Computed values

Q: What does a mean-field microkinetic model on r²SCAN+rVV10//rev-vdW-DF2 (worse than guessing on published processes) give for thermal ALD of Ru on Ru(10-11) from Ru(N,N'-dimethylacetamidinate)2(CO)2, followed by O3 (doses: 10 Pa for 2 s then 100 Pa for 10 s, with 5 s purges, Me-amd: N,N'-dimethylacetamidinate) (remark: this model missed its lab check; the precursor already loosens a ligand as it lands; the model has no sink for the precursor's carbon, so any that stays limits growth; saturation is unsure, as dense layers rebuild the surface; no growth of Ru, with solid RuO2 favoured; that may be false, as this functional puts deposition too far uphill)?
A: The net Ru growth per cycle (100 °C) is 0.00 atoms/nm² and the net Ru growth per cycle (200 °C) is 0.00 atoms/nm².